## amorphous In-Ga oxide (In:Ga = 1:5), O atom (bonded to 1 In and 2 Ga; 3.19 Å from the defect) at an O vacancy holding one H (charge -1; as H on metal; the missing O was bonded to 1 In and 2 Ga; nearest metals Ga at 1.4 Å, Ga at 1.6 Å, In at 2.4 Å, Ga at 2.8 Å and Ga at 3.4 Å)
r²SCAN results
remark: such values missed their lab check; a learned potential made the glass; metals trap two of the electrons, and in HSE06 such forms are almost never as stable as charge +1
quadrupole coupling C_Q of ¹⁷O: 5.78 MHz
field-gradient asymmetry η: 0.21

## amorphous multicomponent oxide with In, Ga and Zn cations in a mole ratio of 2:3:1, O atom (bonded to 4 In at 2.07 to 2.30 Å), quenched structure 4, no defects
LAK on r2SCAN geometries results
remark: such values missed their lab check; a learned potential made the glass
quadrupole coupling C_Q of ¹⁷O: -3.20 MHz

## amorphous multicomponent oxide with In, Ga and Zn cations in a mole ratio of 1:4:1, O atom (bonded to 1 In, 1 Ga and 1 Zn; 3.96 Å from the defect) at interstitial H (charge +1; as a hydroxyl; nearest metals Ga at 2.4 Å, Zn at 2.5 Å, In at 2.6 Å, In at 2.8 Å and Zn at 3.4 Å)
r²SCAN results
remark: such values missed their lab check; a learned potential made the glass
quadrupole coupling C_Q of ¹⁷O: 5.56 MHz
field-gradient asymmetry η: 0.31

## amorphous multicomponent oxide with In, Ga and Zn cations in a mole ratio of 2:1:2, O atom (bonded to 3 In and 1 Zn; to 2 In and 1 Zn without the defect; 2.51 Å from the defect) at interstitial H (charge -1; as H on metal; nearest metals In at 1.8 Å, In at 2.0 Å, Zn at 2.4 Å, Zn at 2.7 Å and In at 3.2 Å)
r²SCAN results
remark: such values missed their lab check; a learned potential made the glass; usually not the lowest form at this charge
quadrupole coupling C_Q of ¹⁷O: 1.72 MHz
field-gradient asymmetry η: 0.67

## amorphous Ga-Zn oxide (Ga:Zn = 2:1), O atom (bonded to 2 Ga and 1 Zn at 1.82 to 2.20 Å), defect-free, quenched sample 3
LAK on r2SCAN geometries results
remark: such values missed their lab check; a learned potential made the glass
quadrupole coupling C_Q of ¹⁷O: 4.21 MHz

## amorphous GaZnO_x (Ga/Zn = 1/5), O atom (bonded to 1 Ga and 3 Zn; 3.19 Å from the defect) at an O vacancy (charge 0; the missing O was bonded to 1 Ga and 3 Zn; nearest metals Zn at 1.4 Å, Zn at 1.8 Å, Zn at 1.9 Å, Ga at 3.0 Å and Zn at 3.4 Å)
HSE06 on r2SCAN geometries results
remark: such values missed their lab check; a learned potential made the glass; includes a lasting rearrangement of the glass
quadrupole coupling C_Q of ¹⁷O: 2.16 MHz

## amorphous In-Zn oxide (In:Zn = 2:1), O atom (bonded to 4 In; 2.39 Å from the defect) at an O vacancy holding two H (charge +2; as one H on metal and a hydroxyl; the missing O was bonded to 4 In; nearest metals In at 1.9 Å, In at 2.0 Å, In at 2.4 Å, In at 2.6 Å and In at 3.3 Å)
LAK on r2SCAN geometries results
remark: such values missed their lab check; a learned potential made the glass; includes a lasting rearrangement of the glass
quadrupole coupling C_Q of ¹⁷O: 1.86 MHz

## amorphous In-Ga oxide (In:Ga = 1:2), O atom (bonded to 1 In and 3 Ga; 3.65 Å from the defect) at interstitial H (charge -1; as H on metal; nearest metals Ga at 1.5 Å, Ga at 1.9 Å, Ga at 2.8 Å, In at 3.0 Å and Ga at 3.1 Å)
r²SCAN results
remark: such values missed their lab check; a learned potential made the glass; usually not the lowest form at this charge
quadrupole coupling C_Q of ¹⁷O: -2.48 MHz
field-gradient asymmetry η: 0.39